Calculations on Be3MgGe4S8Cl8 (Cc, monoclinic) with r²SCAN yield a shear modulus of 8 GPa and a Young's modulus of 19 GPa. Calculations on PdGe2 (Fm-3m, cubic) with r²SCAN yield a shear modulus of 9 GPa and a Young's modulus of 26 GPa. Calculations on Al2Pt2GeO6H (P3m1, trigonal) with a learned potential, on a structure that the potential relaxed and DFT didn't yield a volume by a learned potential, on a structure that it relaxed and DFT didn't of 10.01 Å³ per atom, a formation energy by a learned potential, on a structure that it relaxed and DFT didn't of -1.850 eV per atom and an energy above rivals by a learned potential, on a structure that it relaxed and DFT didn't of 300 meV per atom. With r²SCAN, we obtain for the (10-1) surface of In8Sn2O15 (C2/c) a work function of 4.24 eV. With r²SCAN, we obtain for Pt2MgLi3H12 (P-4m2, tetragonal) a magnetic moment of 0.00 μB/atom. With r²SCAN, we obtain for Co4YLu (130) (Immm, orthorhombic) a work function of 3.50 eV. With r²SCAN, we obtain for Ga12HgCs4Sb6P4 (I-42m, tetragonal) a formation energy of -0.35 eV/atom. Calculations on PdBiLa4Se3 (R3m, rhombohedral) with r2SCAN+rVV10 yield a ratio of the second-greatest to the greatest of the three principal plasma energies of 1, a share of sunlight that a flat surface absorbs of 60 %, a transmittance of daylight through a film 10 nm thick of 57 %, a plasmonic quality −ε1/ε2 at 633 nm of 0.00, a reflectance at 633 nm of 23 % and a contrast of the reflectance between polarisations at 633 nm of 0 points.